DFT results

| crystal | space group | theory | remark | enthalpy of mixing ΔH_mix from the R-3m end members SnSe2 and ZrSe2 [meV atom⁻¹] |
|---|---|---|---|---|
| ZrSn3Se8 | R-3m | rev-vdW-DF2 | doubtful: it includes the strain energy of another functional's geometry | 48.80 |